[DFT-HSE06] Fe4IrAl5, (110) film, about 8 Å thick, with In for the outermost Al: N(E) within ~0.2 eV of E_F = 0.293 states/eV per atom, spin polarization around the Fermi energy = -2.20 %, largest atomic spin magnetic moment = 2.970 Bohr magnetons
[DFT-r2SCAN] MnFe₃Ni₂(110) surface (#99), 4.0 Å film: N(E) within ~0.2 eV of E_F = 0.638 states/eV per atom, spin polarization around the Fermi energy = -47.81 %, largest atomic spin magnetic moment = 4.070 Bohr magnetons